{"formula": "MoTi3Si4", "sg": "Pmmm", "case": "tungsten-for-molybdenum substitution (WMo), 1 in 4", "xc": "HSE06", "N(E) within ~0.4 eV of E_F [states/eV per atom]": 0.400}
{"formula": "Sn3ZnIr4Sr2", "sg": "P-4m2", "xc": "AM05", "N(E) within ~0.4 eV of E_F [states/eV per atom]": 0.424}
{"formula": "CoMn2Cr", "sg": "Fm-3m", "case": "zinc-for-cobalt substitution (ZnCo), 1 in 8", "xc": "r2SCAN", "remark": "doubtful", "N(E) within ~0.4 eV of E_F [states/eV per atom]": 0.345, "spin polarization near the Fermi level [%]": 70.08, "M_tot per cell [Bohr magnetons]": 39, "largest on-site spin moment [Bohr magnetons]": 3.470}
{"formula": "rock salt hafnium nitride", "xc": "LDA", "N(E) within ~0.4 eV of E_F [states/eV per atom]": 0.293}